[r2SCAN+U] Co4Li3O8 (space group No. 166): electrons per atom (filled shells, Co 3d) = 7.1, band centre from the valence band top (filled shells, Co 3d) = -2.41 eV, electrons per atom (filled shells, O 2p) = 5.0, band centre from the valence band top (filled shells, O 2p) = -3.27 eV